Q: What does DFT (r2SCAN) give for Ga2YLaO6 (I4_1)?
A: The magnetization M is 0.00 μB/atom.

Task: estimate the r2SCAN+rVV10 result for VS2 (I-4m2).
Answer: magnetization M 0.33 μB/atom

Task: estimate the DFT (r2SCAN) result for RuLiO3 (R3c).
Answer: magnetization M 0.60 μB/atom

Q: What does r2SCAN+U give for Mn2Y2O5 (P-3m1)?
A: The magnetization M is 0.00 μB/atom.

Task: estimate the DFT (r2SCAN) result for NiMgLaN3 (C2/m).
Answer: magnetization M 0.00 μB/atom

Task: estimate the DFT (r2SCAN) result for Na2Pb (Cmcm).
Answer: magnetization M 0.00 μB/atom

Task: estimate the r2SCAN+U result for MoScFeO4 (Imma).
Answer: magnetization M 0.00 μB/atom

Q: What does DFT (r2SCAN) give for RhAuO2 (R-3m)?
A: The magnetization M is 0.00 μB/atom.